{"formula": "Cl substituting for Mo at the coincidence interface of tetragonal MoSi₂(110) with TiN(001)", "case": "A = 1.06 nm² per solute, coincidence lattice of 6:12 surface meshes, azimuthal rotation 1.7°, TiN strained by 2.7% and -3.8%", "xc": "RPBE", "remark": "the same calculation in r2SCAN missed its lab check; an idealized interface, with no sites tried inside the TiN; a lower, rearranged form on a fracture surface isn't counted", "Rice-Wang change in work of separation per solute atom, solute on the MoSi₂ fracture surface (negative if embrittling) [eV]": -2.18}
{"formula": "Al3Sc", "sg": "Pm-3m", "case": "L12 structure, in tension along [221], other stresses relaxed", "xc": "r²SCAN", "Al-Sc bond length (most elongated bond of this type) under a tensile strain of 0% [angstrom]": 2.887, "Al-Sc bond length (most elongated bond of this type) under a tensile strain of 1% [angstrom]": 2.912, "Al-Sc bond length (most elongated bond of this type) under a tensile strain of 2.5% [angstrom]": 2.951, "Al-Sc bond length (most elongated bond of this type) under a tensile strain of 5% [angstrom]": 3.016, "Al-Sc bond length (most elongated bond of this type) under a tensile strain of 7.5% [angstrom]": 3.087, "Al-Sc bond length (most elongated bond of this type) under a tensile strain of 10% [angstrom]": 3.168}